{"compound": "Zn2ScIn3O8", "space_group": "R-3m", "method": "r2SCAN", "remark": "without LO-TO splitting", "highest optical phonon frequency at Γ [cm^-1]": 606}
{"compound": "Zr₂N", "space_group": "P4₂/mnm, no. 136", "method": "r2SCAN", "lattice parameter along the a axis [angstrom]": 5.415, "lattice constant c [angstrom]": 3.302, "theoretical density [g/cm3]": 6.738, "mean nearest-neighbour distance [angstrom]": 2.270, "average bond length from Zr to its 3 closest atoms [angstrom]": 2.271}